With HSE06 ΔSCF, we obtain for a Si atom (bonded to 4 O at 1.58 to 1.67 Å; 2.8 Å from the defect's centre; 1.8 Å into the amorphous SiO2 from the interface) at an N vacancy with added 2 H (charge +3; 0.3 Å into the amorphous SiO2 from the interface) in a stack of (1-100) GaN capped with SiO$_2$ (remark: atoms' shifts narrowly missed their lab check; one small model of the interface; atoms move off their sites; the passivant doesn't stay bonded at the defect; a lower structure may be missing; the frozen core made Si's shifts 12% too large in test molecules) a Si 2p XPS peak shift toward higher binding energy from the average position inside the amorphous SiO$_2$ before the defect is introduced of 1.13 eV. With HSE06 ΔSCF, we obtain for a Si atom (bonded to 3 Si at 2.35 to 2.41 Å; 2.2 Å from the defect's centre; 7.3 Å into the Si0.75Ge0.25 from the Si0.75Ge0.25/SiO2 interface at the channel's lower face) at a Si vacancy (charge -1; spin moment 1 μB; 7.3 Å into the Si0.75Ge0.25 from the Si0.75Ge0.25/SiO2 interface at the channel's upper face) in a stack of HfO$_2$/SiO$_2$ on strained Si$_{0.75}$Ge$_{0.25}$(001) with the in-plane lattice constant of Si (remark: atoms' shifts narrowly missed their lab check; one small model of the interface; the alloy is an ordered stand-in; the mean of any spin-split line; includes a move of the unpaired electrons, which photoemission may not show; the frozen core made Si's shifts 12% too large in test molecules) a Si 2p core-level shift (CLS) from the mean binding energy inside the Si$_{0.75}$Ge$_{0.25}$ in the absence of the defect of -0.85 eV.